compound	case	functional	remark	nuclear quadrupole coupling constant C_Q of ⁷¹Ga [MHz]
amorphous InGaZnO4 (cooled at 3 K/ps)	Ga atom (bonded to 5 O at 1.89 to 1.99 Å), defect-free, quenched sample 4	r2SCAN with semicore states	such values missed their lab check; a learned potential made the glass	15.8